Calculated properties

| compound | space group | system | lab value | method | remark | result |
|---|---|---|---|---|---|---|
| (110)-oriented antifluorite K2O surface | - | 9.0 Å slab | - | r2SCAN+D3(BJ)-ATM | - | valence band maximum below the vacuum level 2.47 eV |
| Ag3Al | No. 139 | - | - | PBEsol | - | volume 16.2 Å^3/atom |
| ZrTaN2 | No. 187 | neutral interstitial C atom, 36-atom cell, chemical potentials of the pure elements | - | SCAN | doubtful: it includes the strain energy of another functional's geometry | formation energy 5.24 eV |
| Li2NbBiO6 | R-3 | - | - | MS2 | - | calculated widest band gap in the vicinity of the Fermi level 1.452 eV; calculated energy separation between the highest filled and lowest empty states 1.452 eV |
| ScGaN2 | No. 115 | O atom occupying a N lattice site, 25% O doping | - | PBEsol | - | cell length a 3.346 angstrom; unit-cell parameter c 4.644 angstrom; ⟨dNN⟩ (dopant site, 4-fold coordination) 2.109 angstrom; relative change in volume per atom 1.509 % |
| PbSi5C6 | P3m1 | neutral Si-on-C antisite (site 1 of 6), 36-atom cell | - | HSEsol | - | calculated widest band gap in the vicinity of the Fermi level 0.865 eV; calculated energy separation between the highest filled and lowest empty states 0.865 eV |
| Au2CuSn3 | P63/mcm | - | - | PBE | - | DOS near EF (about ±0.4 eV) 0.353 states/eV per atom |
| (11-20)-oriented TiSiC2 surface | No. 156 | 9.7 Å slab | - | HSE06 | - | calculated minimum direct energy gap 1.752 eV |
| (110)-oriented zinc-blende SiGe surface | No. 216 | 9.8 Å slab, dangling bonds saturated with H | - | PBEsol | - | z_max − z_min of the non-H nuclei in the slab 7.803 angstrom; closest contact distance among atoms other than hydrogen 2.390 angstrom |
| (10-10)-oriented wurtzite CdSe surface | - | 7.6 Å slab | CdSe (P63mc): electron affinity = 4.95 eV (approximate value) | WC | - | electron affinity (EA) 4.44 eV |
| rock-salt ZrC | - | neutral Zr vacancy defect, 54-atom supercell | - | r2SCAN | - | average outward displacement of the defect's nearest neighbors 0.117 angstrom; maximum atomic displacement in the host lattice 0.117 angstrom |
| MoW3Te8 | No. 6 | As atom occupying a Te lattice site (site 1 of 8), 12.5% As doping | - | PBE+D3(BJ) | - | DOS near EF (about ±0.4 eV) 0.335 states/eV per atom |
| corundum-type Ti2O3 | R-3c | (0001) surface, 4.6 Å film | - | PBE | - | DOS near EF (about ±0.2 eV) 0.635 states/eV per atom |
| AlIn3P4 | No. 215 | - | - | PET-OMat-S (machine-learned potential) | - | AlP–InP mixing energy (F-43m endmembers as reference) 6.904 meV/atom |
| Ge2SbGaTeSe4 | No. 156 | - | - | LDA | doubtful: it includes the strain energy of another functional's geometry | E_f -0.19 eV atom⁻¹ |
| CoAl | P213 | neutral Co-on-Al antisite, 32-atom cell, Al-rich | - | r2SCAN | doubtful: it includes the strain energy of another functional's geometry | formation energy 1.39 eV |